At the binary-encounter-Bethe (BEB) theory on G0W0 levels//ωB97X-D3(BJ) level, gaseous Fe(CO)3(CNMe) (name: tricarbonyl(methyl isocyanide)iron) (remark: not checked against measurements; a ground state's spin is unsure) shows a total ionisation cross section σ$_{ion}$ for 8 eV electrons of 0.207 Å², a total ionisation cross section σ$_{ion}$ for 10 eV electrons of 0.885 Å², a total ionisation cross section σ$_{ion}$ for 12 eV electrons of 1.53 Å², a total ionisation cross section σ$_{ion}$ for 15 eV electrons of 2.66 Å², a total ionisation cross section σ$_{ion}$ for 20 eV electrons of 6.37 Å² and a total ionisation cross section σ$_{ion}$ for 30 eV electrons of 12.5 Å².